compound  symmetry  method  lowest optical phonon frequency at Γ (imaginary shown as negative) [cm-1]
Tl4CdHgS4  P2/m  PET-OMAD-S (machine-learned potential)  23.03
Cu<sub>2</sub>GeHgS<sub>2</sub>Te<sub>2</sub>  C2, no. 5  SevenNet-l3i5 (machine-learned potential)  35.36
SSe<sub>3</sub>Sr<sub>4</sub>  Cmmm, no. 65  DFT (PBEsol)  69.84
Tl3NbO4  I-42m  DFT-LDA  -75.98